Computed values

Within r²SCAN, a Ga atom (bonded to 5 O; 3.98 Å from the defect) at interstitial H (charge -1; as H on metal; nearest metals In at 1.8 Å, In at 2.9 Å, Zn at 3.3 Å, In at 3.4 Å and Zn at 3.5 Å) in amorphous InGaZnO4 of low density (5.24 g/cm³) (remark: not checked against measurements; a learned potential made the glass; usually not the lowest form at this charge; without the cell's charged background, about 0.2 eV higher per unit of positive charge; with the core hole its sign may differ) is found to have a Ga 1s binding energy shift in the initial-state approximation, relative to the Ga mean in the pristine film of -0.30 eV and an initial-state contribution to the Ga 1s binding energy shift, referenced to the same atom with no defect present of -0.01 eV.

The reaction N-H* + Hf(NMe2)4 → N-Hf(NMe2)3* + HNMe2 (Hf(NMe2)4 = tetrakis(dimethylamido)hafnium) at a full inhibitor layer of pivalic acid (bound by tBuCOOH + NH2* → C5H9O2* + NH3; 3.4 per nm²) on amorphous Si3N4 with 4.3 NH2 and 4.3 NH per nm² (1.16 nm² cell, gas at 10 Pa) was studied in transition-state theory on rev-vdW-DF2//r2SCAN+rVV10 (remark: not checked against measurements; from a constrained structure, not a true saddle; its edge-sharing tetrahedra may be unusually reactive; one patch of a glass that a learned potential made; the final products' energy is unknown; the slab has a lower form; with estimated vibrations), where its log10 of the net rate per site in s⁻¹ at 150 °C, ignoring competing reactions equals -115.9, its log10 of the net rate per site in s⁻¹ at 250 °C, ignoring competing reactions equals -95.0 and its log10 of the net rate per site in s⁻¹ at 350 °C, ignoring competing reactions equals -80.8.

the gas-phase dissociative electron attachment e⁻ + Ni(CNMe) → Ni⁻ + CNMe (CNMe: methyl isocyanide) was studied in r2SCAN-D4//ωB97X-D3(BJ) (remark: not checked against measurements; the double hybrid and the other functionals disagree), where its thermodynamic threshold (T = 0 K) equals 0.95 eV.

Within B2GP-PLYP-D3(BJ)//ωB97X-D3(BJ), the gas-phase dissociative electron attachment e⁻ + CHBr2 → CBr2 + H⁻ (remark: not checked against measurements) is found to have a thermodynamic threshold (T = 0 K) of 3.23 eV.

Within HSE06, Cr_i in α-quartz SiO2 in P3221 is found to have a minimum Cr–O interatomic distance in charge state +3 of 1.95 angstrom, a minimum Cr–O interatomic distance in charge state +2 of 2.00 angstrom, a minimum Cr–O interatomic distance in charge state +1 of 2.07 angstrom, a minimum Cr–O interatomic distance in charge state 0 of 1.94 angstrom, a minimum Cr–O interatomic distance in charge state -1 of 2.21 angstrom and a minimum Cr–O interatomic distance in charge state -2 of 1.99 angstrom.

Ni on Mo's site in free-standing monolayer 2H-MoTe2 was studied in HSE06 (remark: the spin is unsure; may be a broken-symmetry spin state; such sites, shapes and spins missed their lab check), where its overall spin moment when the charge is +2 equals 0.0 μB and its overall spin moment when the charge is 0 equals 2 μB.

Ta solute at the Σ9(221)[1-10] STGB in bcc Mo (Γ = 1/0.89 atoms/nm²) was studied in PBEsol (remark: only its sign in r2SCAN was checked against measurements), where its Rice-Wang strengthening energy per solute atom (positive = strengthening, negative = embrittling), solute in its most stable site on either fracture surface equals 0.29 eV.

CH3CH2O adsorbed on the Cu (111) facet was studied in RPBE//rev-vdW-DF2 (remark: the same calculation in rev-vdW-DF2 missed its lab check), where its formation energy relative to CH4(g), H2O(g) and H2(g) equals 2.38 eV.